Simulation summary

Q: What does r2SCAN give for a-ZrO2/a-SiO2 interface with a nearby oxygen vacancy (distance to interface 2 = 0.3 Å, in a-SiO2, nearest neighbors 1 × Si, 2 × Zr) (remark: one site in one model; includes a wider rearrangement of the stack; the same calculation in HSE06 missed its lab check)?
A: The transition level above valence band of amorphous ZrO2 (+2/0) is 3.47 eV.

Task: estimate the HISS result for oxygen vacancy with incorporated hydrogen near the interface between amorphous ZrO2 and the amorphous Al2O3 beneath it (distance from interface 1 into the amorphous Al2O3: 5.2 Å) (remark: one site in one model; a metastable level in HSE06; the passivant doesn't stay bonded at the defect; a nearby site is lower; a lower state of another sort isn't counted; includes a wider rearrangement of the stack; its depth differs with its charge; the same calculation in HSE06 missed its lab check).
Answer: transition level above valence band of amorphous ZrO2 (+3/+2) 5.29 eV